First-principles data

SnZnBr6 (No. 148); PBEsol; elastic Debye temperature 184.2 K
Cs2Ca2SbBi (P4mm); HISS+SOC; elastic Debye temperature 140.2 K
In4ScN5 (No. 87); PBEsol; elastic Debye temperature 524.5 K
SnAlAuS4 (No. 82); PBEsol; elastic Debye temperature 205.1 K
SnIn2CaO6 (No. 146); PBEsol; elastic Debye temperature 443.5 K
CdSc2Mg (No. 123); HSE06; elastic Debye temperature 313.8 K
NbAl2LiO6 (No. 146); r2SCAN; elastic Debye temperature 710.9 K
InAuPt2 (No. 123); r2SCAN; elastic Debye temperature 248.3 K
Ag2RbCsS2 (No. 99); PBEsol+D4; elastic Debye temperature 186.0 K
In3Ga3As2Sb4 (Pmm2); PBEsol; elastic Debye temperature 230.3 K
ScLi2BS4 (No. 82); PBEsol; elastic Debye temperature 326.7 K
Ag2SrBaP2 (No. 164); r2SCAN; elastic Debye temperature 294.2 K
GaAl2Zr (No. 139); HSEsol; elastic Debye temperature 536.0 K
AlCuPt2 (No. 139); PBEsol; elastic Debye temperature 330.7 K
WBa2O5 (No. 15); MACE-MPA-0 (machine-learned potential); elastic Debye temperature 310.0 K
TiLaAs2 (No. 166); PBEsol; elastic Debye temperature 331.5 K
Y4MnFeZn2C2 (I4/mmm); r2SCAN (remark: doubtful); elastic Debye temperature 395.0 K
TaAg2PO6 (No. 2); SevenNet-l3i5 (machine-learned potential); elastic Debye temperature 258.3 K
NaCsSeF6 (No. 149); PBEsol; elastic Debye temperature 189.8 K
AuSr2As (No. 160); MACE-MPA-0 (machine-learned potential); elastic Debye temperature 155.6 K
Ge3C (No. 164); GFN1-xTB (tight binding); elastic Debye temperature 316.1 K
NaAlSiSe4 (I-4); HSE12; elastic Debye temperature 212.7 K
Li2ZnSiS2Te2 (C2); B3LYP; elastic Debye temperature 269.2 K
Sc2AlN3 (Immm); PBEsol; elastic Debye temperature 924.1 K